Simulation summary

Lu2Te3(11-20) surface (R-3), 3.7 Å thick layer by DFT (r2SCAN) => E_vac − E_CBM 3.83 eV
Pb4SnSe5(1 0 0) surface (Immm), 4.3 Å thick layer by DFT-PBEsol => E_vac − E_CBM 3.35 eV
WMoS2Se2 (P2/m), two-dimensional crystal, N = 3 layers by vdW-DF2 (remark: doubtful) => E_vac − E_CBM 4.55 eV
BeCN2(1 0 0) surface (I-4m2), 5.9 Å thick layer by DFT (LDA) => E_vac − E_CBM 2.02 eV
Hf3PtS8 (P2/m), two-dimensional crystal, N = 2 layers by HSE12 => E_vac − E_CBM 4.77 eV
Cd2HgS3(0 1 0) surface (Cmc2_1), 7.2 Å thick layer by hybrid DFT (HSE06) => E_vac − E_CBM 4.12 eV
Na5InO4(0 1 0) surface (Pmmn), 11.4 Å thick layer by hybrid DFT (HSE06) => E_vac − E_CBM 1.79 eV
ordered PtS1.5Se0.5, Te(S) (site 1 of 3) in a sheet, x_Te = 5.56% by HLE17 (remark: doubtful) => E_vac − E_CBM 5.69 eV
Co2TeO3Cl2, Se(O) (site 2 of 2) in a sheet, 1-in-12 replacement by DFT-PBEsol => E_vac − E_CBM 5.86 eV
Mg2TaN3(1 1 0) surface (C2/c), 5.0 Å thick layer by DFT (r2SCAN) => E_vac − E_CBM 2.31 eV
CaY2Te3(11-20) surface (P-3m1), 4.4 Å thick layer by hybrid DFT (HSE06) => E_vac − E_CBM 2.77 eV
ordered Ge0.4Si0.6(0 0 1) surface (C2/c), slab thickness 12.4 Å, H-passivated by DFT (r2SCAN) => E_vac − E_CBM 3.48 eV
In4GaNAs4(1 0 0) surface (I-4), 18.2 Å thick layer by hybrid DFT (HSE06) => E_vac − E_CBM 4.20 eV
ZrSnS2Se2 (Cm), two-dimensional crystal, N = 2 layers by r²SCAN+D3(BJ) (remark: doubtful) => E_vac − E_CBM 6.28 eV
NaFeF3 (Pnma), (100) surface, 11.3 Å film by HISS (remark: doubtful: this k-mesh is coarse for a metal) => E_vac − E_CBM 1.85 eV
Gd2SCl4(0 0 1) surface (C2/c), 6.8 Å thick layer by hybrid DFT (HSE06) => E_vac − E_CBM 2.17 eV
Pt3TeS5, two-dimensional crystal by DFT (LDA) (remark: doubtful) => E_vac − E_CBM 4.42 eV
MgHfPt2Bi2 (I-42d), (110) surface, 9.1 Å film by hybrid DFT (HSE06) (remark: doubtful) => E_vac − E_CBM 3.98 eV
wolframite-type MgMoO4(0 1 0) surface, 17.1 Å thick layer by hybrid DFT (HSE06) => E_vac − E_CBM 3.69 eV
SnBiSe3(0 1 0) surface (P2_1/m), 8.1 Å thick layer by TM => E_vac − E_CBM 4.01 eV
SrMg2As2 (P-3m1), (11-20) surface, 8.8 Å film by HISS => E_vac − E_CBM 2.67 eV
Sc2InAlN4(1 1 0) surface (P4/mmm), 8.9 Å thick layer by hybrid DFT (HSE06) => E_vac − E_CBM 2.89 eV
Rb2MgZn2Se4(0 1 0) surface (C2/m), 8.0 Å thick layer by hybrid DFT (HSE06) => E_vac − E_CBM 2.72 eV
EuI2 (Pbca), (010) surface, 14.8 Å film by HSEsol => E_vac − E_CBM 2.98 eV
AgGaSTe(0 1 0) surface (Cc), 12.7 Å thick layer by hybrid DFT (HSE06) => E_vac − E_CBM 3.81 eV
SrI2 (R-3m), sheet, 3 layers by HSE06+D3 => E_vac − E_CBM 2.38 eV
BeGeN2(1 0 0) surface (Pna2_1), 12.9 Å thick layer by DFT (r2SCAN) (remark: doubtful: the cell isn't fully relaxed) => E_vac − E_CBM 3.96 eV
GaAl2PAs2 (Immm), (100) surface, 3.6 Å film by vdW-DF-cx => E_vac − E_CBM 4.46 eV
MgLa2HfO6 (R-3), (11-20) surface, 11.4 Å film by BEEF-vdW => E_vac − E_CBM 2.49 eV
Sn2PtS6 (C2/m), two-dimensional crystal, N = 2 layers by r²SCAN+D3(BJ) => E_vac − E_CBM 4.88 eV
RbSrCl3(1 0 0) surface (Pnma), 7.9 Å thick layer by DFT (r2SCAN) => E_vac − E_CBM 1.74 eV
Sr2Zn3O5, (010) film, about 8 Å thick (on the ordered crystal's own axes) by vdW-DF3-opt1 => E_vac − E_CBM 3.18 eV